Simulation summary

A V atom (in C3H7O2V; bonded to 2 O, and to 2 O of the surface) of the adsorbed product of the step O-H* + O-VO(OiPr)2* → (O)2VO(OiPr)* + iPrOH (earlier: VO(OiPr)3 binds at O-H and loses OiPr as iPrOH) on amorphous SiO2 with 4.1 OH groups/nm² (at a coverage of 0.69/nm²) was studied in HSE06 ΔSCF on r²SCAN+rVV10 geometries (remark: its lab check passed, but had no case like this; one small patch, and a learned potential made the glass; the surface is metastable, as it has a lower form; its calibration, in a metal, may not carry over; the product may have lower forms; less sure, as electrons probably drifted into a level that the hole pulls down; less sure for a transition metal in a compound), where its core-level V 2p3/2 binding energy (from the vacuum level of the adsorbate-free surface, calibrated to one measured line) equals 523.79 eV.